r2SCAN meta-GGA predicts that AgNCO [Pm] (ordered Pm structure with 0% unlike-atom pairs) (remark: doubtful: it includes the strain energy of another functional's geometry) has an energy relative to the P21/m order of 252.9 meV/atom.
vdW-DF-cx gives TeAsI [Pm] (ordered Pm structure with 67% unlike-atom pairs) (remark: doubtful: it includes the strain energy of another functional's geometry) an energy relative to the P21/m order of 148.8 meV/atom.
r2SCAN meta-GGA gives CdSnSTe [R3m] (remark: doubtful: it includes the strain energy of another functional's geometry) an energy relative to the P21/m order of -0.264 meV/atom.